Simulation summary

Task: estimate the PBEsol+D3 result for RbLi2CuSe2 in I4mm.
Answer: calculated E_gap 2.15 eV

Q: What does PBE0-1/3+SOC give for Zn₃Se₂Te in C222, #21?
A: The calculated E_gap is 2.17 eV.

Task: estimate the HSE06 result for InScLa₂O₆ in R-3, #148.
Answer: calculated E_gap 6.01 eV

Task: estimate the r²SCAN result for Tl₂HgCl₂ in I4/mmm, #139.
Answer: calculated E_gap 2.59 eV

Q: What does HSE06 give for ferroelectric LN in R3c, #161?
A: The calculated E_gap is 5.03 eV.
When LiNbO3 (R3c) is measured, the band gap is 4.0 eV (approximate).

Task: estimate the SCAN+rVV10 result for Sc₂N in R-3m, #166.
Answer: calculated E_gap 0.00 eV

Task: estimate the PBE0-1/3 result for ZrSrO₂Se in P4mm, #99.
Answer: calculated E_gap 4.60 eV

Q: What does HSE06 give for GaTiSc₂O in P4/mmm, #123?
A: The calculated E_gap is 0.00 eV.

Q: What does B3PW91 give for RhAlF₆ in R-3, #148 (+3% axial strain along [1-100] at fixed cross-section)?
A: The calculated E_gap is 4.41 eV.

Task: estimate the HSE06 result for In₂RhPt in P4/mmm, #123.
Answer: calculated E_gap 0.00 eV

Task: estimate the rMS-RPBEl result for Mo₆Ta₄TiZr in C2/m, #12 (under 7.5 GPa pressure).
Answer: calculated E_gap 0.00 eV

Task: estimate the HSE06 result for Rh₅Sc in Cmmm, #65.
Answer: calculated E_gap 0.00 eV

Q: What does mBEEF give for SnAu₂Ba₂ in Immm, #71 ((100) in-plane biaxial strain of -1.5%)?
A: The calculated E_gap is 0.00 eV.

Task: estimate the HSE06 result for boron nitride in Fmm2, #42 (shear strain of +1.8% between the [001] and [010] directions).
Answer: calculated E_gap 4.70 eV
In experiments on unstrained BN (phase not stated), the band gap is 5.8 eV (298 K).

Q: What does SOGGA11-X give for Cs₃PS₄ in I-43m, #217?
A: The calculated E_gap is 5.28 eV.

Q: What does HSE06 give for Hg₂CdZnTe₄ in P-42m, #111?
A: The calculated E_gap is 0.81 eV.